First-principles data

corundum (alumina), Al-site Pd (Pd_Al), charge -2, spin 1/2, about C1 symmetry, nucleus: Pd with 6 O at 2.07 to 2.43 Å, part of the defect and with the most spin
functional: r2SCAN on HSE06 geometries
remark: transition-metal guests' couplings missed their lab check; the orbital term is left out, and may be large
isotropic ¹⁰⁵Pd hyperfine coupling a: 122 MHz
dipolar ¹⁰⁵Pd hyperfine coupling constant T (A∥ = A_iso + 2T): -42.6 MHz